Calculated properties

1. A-lanthanum sesquioxide, pair made of a N dopant on an O site and a F dopant on an O site (N_O–F_O), charge -1, spin 1/2, on the O site with 6 La at a mean 2.73 Å and the O site with 4 La at a mean 2.39 Å, about Cs symmetry, nucleus: La with 1 N at 2.33 Å, 5 O at 2.35 to 2.89 Å and 1 F at 2.82 Å, 3.73 Å from the atom with the most spin, mean of 2 alike: HSE06 hybrid DFT (remark: hardly checked against measurements for such a metal; this charge is never the stable one; the defect's images may have set the spin's place; the orbital term is left out, and may be large; the isotropic part lacks core polarization) isotropic ¹³⁹La hyperfine coupling a -13.3 MHz, axial ¹³⁹La hyperfine coupling b (A∥ = a + 2b) 1.88 MHz
2. aqueous reaction with reactants HCl and ZrF3(NH2) and products NH3 and ZrF3Cl, undissociated molecules at 1 mol/L in pure water, no explicit solvent: r2SCAN-D4/SMD//B3LYP-D4 (remark: checked against only a few measurements) Gibbs energy of reaction at 25 °C -90.4 kJ/mol
3. cleavage of the Ti–O bond by aqueous HF2⁻ in the Ti(OH)3-OTi(OH)3 cluster model of TiO2, 1 further explicit water, etchant at 1 mol/L, a path on which the metal first binds the new group: ωB97M-V/C-PCM//B3LYP-D4 (remark: this method missed its lab check; the metal has fewer neighbors than in many solids, so may react far more easily than its film; the metal may hold too few waters; with so few waters the barrier may be far off; ωB97M-V's barriers on metals are below measured ones; forms with a further bridge, which can be much lower, were left out) Gibbs energy barrier at 25 °C (largest rise from the reactants or any minimum reached first) 55.2 kJ/mol, log10 of the Eyring rate per bond in s⁻¹ (25 °C, 1 mol/L of etchant) 3.1
4. layered hexagonal (held flat) GaN with Li on 4.17% of the cation sites and Hf on 8.33% of the cation sites, stress-free, one quasi-random Ga42Hf4Li2N48 cell: HSE06 on r2SCAN+rVV10 geometries (remark: not checked against measurements) energy relative to the wurtzite phase 368.8 meV per formula unit
5. the aqueous cleavage of the Si-Si bond of Si(SiH3)F2-SiH3 (a cluster model of silicon) by OH⁻, 6 further explicit waters, etchant at 1 mol/L, associative path: ωB97M-V/C-PCM//B3LYP-D4 (remark: this method missed its lab check; the vibrations don't confirm a saddle) Gibbs energy of the second transition state relative to the separated reactants (Si-Si breaks, 25 °C) -15.3 kJ/mol
6. amorphous In-Ga-Zn oxide (In:Ga:Zn = 3:1:2), O atom (neighbours Ga at 1.86 Å (which has 4 O), Ga at 1.89 Å (4 O), Ga at 1.98 Å (3 O); 3.29 Å from the defect) at an O vacancy (charge 0; the missing O was bonded to 2 In, 1 Ga and 1 Zn; nearest metals In at 1.7 Å, Ga at 1.8 Å, In at 2.7 Å, Zn at 2.7 Å and Ga at 3.6 Å): LAK on r2SCAN geometries (remark: such values missed their lab check; a learned potential made the glass) quadrupole coupling C_Q of ¹⁷O 4.46 MHz, field-gradient asymmetry η 0.49
7. Si0.5Ge0.5(100), with OH on each dimer's Si and H on its Ge, on alternate sides of the row, C atom (in C4F6; bonded to 2 C and F) of reacted hexafluorobutadiene (inserted into a surface Ge-Si bond), coverage 0.82 per nm²: HSE06 ΔSCF on r2SCAN+rVV10 geometries (remark: not checked against measurements; one random arrangement of the alloy; other products may be lower; less sure, as electrons probably drifted into a level that the hole pulls down) core-level C 1s binding-energy shift (relative to C bonded to 2 C and F in gaseous C4F6) -2.06 eV
8. diffusion of the pair of substitutional C and a vacancy on Si sites in bulk C54 TiSi2: DFT (PBEsol) (remark: the same calculation in r2SCAN missed its lab check) migration barrier 1.22 eV
9. AlSb in F-43m, Se on Sb's site: DD-RSH-CAM (remark: this method missed its lab check) highest stable charge 1 e, lowest stable charge 0.00 e
10. HfO2(-111) (monoclinic, fluorinated, F coverage 18.3 nm⁻²), C atom (bonded to 3 H and C; C-C 1.52 Å) of intact adsorbed AlEt3, coverage 0.76 per nm²: HSE06 ΔSCF on r2SCAN+rVV10 geometries (remark: its lab check passed, but had no case like this; the surface is metastable, as it has a lower form; partly dissociated, with a bond stretched by over 18%; a bond of the surface opens) core-level C 1s binding energy (from the vacuum level of the adsorbate-free surface, calibrated to one measured line) 290.72 eV
11. Pd2Si in P-62m, Ru migration by the vacancy mechanism, on Pd's site, paired with a vacancy of Pd: RPBE on r2SCAN geometries (remark: not checked against measurements) solute-vacancy binding energy (positive if they attract) 0.10 eV
12. amorphous In-Ga-Zn oxide (In:Ga:Zn = 3:2:1), O atom (neighbours Ga at 1.82 Å (which has 4 O), In at 2.11 Å (5 O), In at 2.12 Å (6 O); 2.75 Å from the defect) at an O vacancy (charge +2; the missing O was bonded to 1 In and 2 Ga; nearest metals In at 2.2 Å, Ga at 2.4 Å, Ga at 3.2 Å, In at 3.7 Å and Ga at 3.8 Å), 1 eV broadening, energy scale calibrated to ZnO's measured peak: r2SCAN with a full core hole (remark: such values missed their lab check; a learned potential made the glass) onset of the O K-edge absorption (where the cross-section reaches 0.25 Mb) 531.84 eV, centroid of the O K-edge absorption (over 528 to 548 eV) 538.47 eV, peak energy of the O K-edge absorption (1st of 4 peaks) 533.9 eV, peak energy of the O K-edge absorption (2nd of 4 peaks) 535.8 eV, peak energy of the O K-edge absorption (3rd of 4 peaks) 541.1 eV, peak energy of the O K-edge absorption (4th of 4 peaks) 546.5 eV
13. zinc-blende ZnS in F-43m, cubic, S antisite on the Zn site (S_Zn), net spin 1 μB at charge +1 and 0 μB at charge 0: HISS (remark: the carrier changes its orbital on the way; from an extrapolated curve; such barriers missed their lab check, and real ones can be far lower) classical capture barrier from the configuration-coordinate curves (hole capture at charge 0) 0.03 eV
14. zirconium (Zr) in P63/mmc, hexagonal, solute Li atoms: RPBE on r2SCAN geometries (remark: the same calculation in r2SCAN missed its lab check) equilibrium activation energy of diffusion as an interstitial, from its most stable site 1.83 eV
15. gas-phase oxidative addition of H2O to Ir(CH2CHCH2)(CO)2 to form IrH(CH2CHCH2)(OH)(CO)2: ωB97X-D3(BJ) reaction entropy at 298 K and 1 bar -156.2 J/(mol K), zero-point contribution to the reaction enthalpy 7.0 kJ/mol
16. Zn at the coincidence interface of Rh(111) with O-terminated α-quartz SiO2(0001), most stable interstitial site, one solute atom per 0.81 nm², matched at 13:4 surface cells, rotated by 13.9°, SiO2 strained by -1.5% and -1.5%: r2SCAN meta-GGA (remark: not checked against measurements; an idealized interface, with no sites tried inside the SiO2) segregation energy from a substitutional site in bulk Rh (negative if bound) -0.58 eV